Calculated properties

At the r2SCAN+U level, BaCaCuO3 (C2/m) shows a ΔEf of -2.33 eV atom⁻¹.
At the r2SCAN+U level, ZrV(PO4)2 (C2/m) shows an average electron effective mass of 2.70 mₑ.